Simulation summary

Compound & Symmetry & Method & Result \\
\hline
ordered ZrBr$_{0.5}$Cl$_{1.5}$ & #187 & r2SCAN+rVV10 & shortest Zr–Cl bond length 2.61 Å; shortest Zr–Br bond length 2.72 Å \\
CsAu$_3$Se$_2$ & #164 & r2SCAN shifted to the HSE06 gap+SOC & ordinary-ray index of refraction at a wavelength of 589 nm 2.95; refractive index along the c axis at 589 nm 2.68 \\
ZnAuF$_5$ & #2 & r2SCAN meta-GGA & ratio of bulk modulus to shear modulus 1.95; v$_l$ 3.29 km/s; transverse acoustic velocity 1.82 km/s; Debye sound velocity v$_D$ 2.03 km/s; Debye temp. 251 K; κ$_L$,min 0.67 W/(m K) \\
CuZnPtO4 & Imma & r2SCAN shifted to the HSE06 gap & long-wavelength refractive index 2.35; electronic dielectric constant 5.52; index of refraction at 589 nm 2.48; birefringence in the long-wavelength limit 0.134; double refraction for 589 nm light 0.166; ν$_d$ 11 \\
AgAlSiSe$_4$ & #82 & HSE06 hybrid DFT & calculated lowest direct bandgap 3.28 eV; calculated band gap in the presence of spin-orbit coupling 2.93 eV \\
Hf$_4$CAs$_2$N & #164 & r2SCAN meta-GGA & average interband dielectric loss factor ε″ over the 800–2500 nm band 21 \\
Ca$_6$Si$_2$NF & #225 & r2SCAN meta-GGA & pressure coefficient of the band gap dE_g/dP -27.3 meV/GPa; calculated band gap volume deformation potential 1.51 eV; calculated V(∂E$_g$^dir/∂V) 1.51 eV; bulk modulus (K) 55.4 GPa \\
Sb$_2$(HPO$_3$)$_3$ & #2 & r2SCAN meta-GGA & elastic modulus c$_{24}$ 10.6 GPa; elastic modulus c$_{25}$ 3.6 GPa; elastic modulus c$_{26}$ -3.3 GPa; elastic modulus c$_{34}$ 2.0 GPa; elastic modulus c$_{35}$ 11.4 GPa; elastic modulus c$_{36}$ -3.5 GPa \\
Nb12Sn3As & Pmmm & r2SCAN meta-GGA & reflectance at a wavelength of 450 nm 54 %; reflectance at a wavelength of 550 nm 57 %; reflectance at a wavelength of 633 nm 57 %; reflectance at a wavelength of 650 nm 57 % \\
C$_{12}$H$_{17}$ClFNO & #4 & r2SCAN+SOC & r2SCAN band gap with spin-orbit coupling 4.39 eV \\
Pr3RuI3 & P21/m & r2SCAN+rVV10 & mean Pr Bader volume 23.5 Å³; mean Ru Bader volume 32.9 Å³; mean I Bader volume 47.4 Å³ \\
Tl2Pu2HfSe6 & C2/m & r2SCAN+rVV10 & mean Bader effective charge Q$_B$ of Tl 0.59 e; mean Bader effective charge Q$_B$ of Pu 1.71 e; mean Bader effective charge Q$_B$ of Hf 2.10 e; mean Bader effective charge Q$_B$ of Se -1.12 e \\